Calculated properties

We ran DFT-r2SCAN on monoclinic Ca2MgRuO6 (C2/m, No. 12) and found that its T_Curie is 173 K, its spin-wave stiffness coefficient is 168 meV Å² and its exchange stiffness parameter is 1.2 pJ/m.
We ran DFT-r2SCAN on tetragonal Ti4CrBi2 (I4/mcm, No. 140) and found that its T_Curie is 115 K.
When rhombohedral K3Ir2O6 (R-3, No. 148) is calculated with DFT-r2SCAN, the T_Curie is 39 K, the magnetic transition temperature (MFA) is 220 K, the Weiss temperature is -259 K and the spin wave (SW) bandwidth W_SW is 93 meV.
We ran r2SCAN+U on trigonal Eu3Cu2Zn2P4 (P-3m1, No. 164) and found that its T_Curie is 33 K, its magnetic transition temperature (MFA) is 42 K and its spin wave (SW) bandwidth W_SW is 5.1 meV.